| Compound | Case | Functional | Remark | Ru 3d5/2 relative binding energy (substrate line set to zero) [eV] |
|---|---|---|---|---|
| clean (110)-oriented RuAl surface | surface Ru atom (bonded to 6 Al and 4 Ru, and to O of the adsorbate; level with the adsorbate-free surface's top heavy atom; one of 4 alike) beside reacted O2 (split into 2 × O (on Al and Ru)), adsorbate coverage of 1.00 per nm² | PBEsol ΔSCF on r²SCAN+rVV10 geometries | its lab check passed, but had no case like this; other products may be lower | -0.07 |